Calculated properties

## Ti2W5C3N4 (#156), point defect O(N) (site 3 of 4), 25% O doping
optB88-vdW results
density of states within about 0.4 eV of the Fermi level: 0.394 states/eV per atom

## FeCo2 (#164), (11-20) slab, 7.9 Å slab
r2SCAN results
density of states within about 0.2 eV of the Fermi level: 0.589 states/eV per atom
spin polarisation near the Fermi level: -54.26 %
largest spin moment on one atom: 3.171 μB

## YbP (Fm-3m), neutral H interstitial, 32-atom cell, P-rich
HSE06 results
remark: doubtful: it includes the strain energy of another functional's geometry
defect formation energy: -0.46 eV

## Ca2IrNi4Sb3 (#21), point defect Ge(Sb) (4-fold site), 1-in-9 replacement
PBEsol results
density of states within about 0.4 eV of the Fermi level: 0.840 states/eV per atom

## ScAl3N4 (#215)
HSE06+BSE results
binding energy of the lowest direct exciton: 0.515 eV
refractive index at 589 nm with excitons: 2.363

## AuGaTe2 (P1), I substituting for Te (site 1 of 4), 1 in 12
r2SCAN+SOC results
remark: doubtful: it includes the strain energy of another functional's geometry
substitution energy: 0.39 eV

## Fe3Ge (#221), point defect Zr(Fe), 16.7% Zr doping
PBEsol results
mean distance from the doped site to its 12 nearest neighbours: 2.626 Å
change in volume per atom: 5.526 %

## Hf2Ta2C3N (#47), point defect v(C)^0 (next to 4 Hf and 2 Ta), 32-atom cell, chemical potentials of the pure elements
MACE-MPA-0 (machine-learned potential) results
defect formation energy: 1.49 eV

## BaMg2AuAg (#107), (100) slab, 8.9 Å slab
HSE06 results
density of states within about 0.2 eV of the Fermi level: 0.495 states/eV per atom

## B4 magnesium selenide, point defect Ir(Mg), 6.25% Ir doping
AM05 results
net spin moment of the cell: 3.001 μB
largest spin moment on one atom: 1.694 μB

## ScZr2Au6 (#12), (010) slab, 7.7 Å slab
HSE06 results
theoretical band gap: 0.00 eV

## TaVCrC2 (#160), (11-20) slab, 8.9 Å slab
WC results
net moment: 0.14 μB per atom

## TiV2WN2 (#44), (010) slab, 6.3 Å slab
v2-sregTM results
theoretical band gap: 0.00 eV

## TiTaPt2Al4 (#25), point defect Ta(Al)^0 (site 2 of 4), 32-atom cell, chemical potentials of the pure elements
HSE06 results
remark: doubtful: it includes the strain energy of another functional's geometry
defect formation energy: -0.07 eV

## MnCo5Ga4 (P4/mmm)
HSE06 results
remark: doubtful: it includes the strain energy of another functional's geometry
energy of formation: -0.14 eV per atom

## Zn4SnPbTe8 (#38)
PET-OMAD-S (machine-learned potential) results
energy of formation: -0.23 eV per atom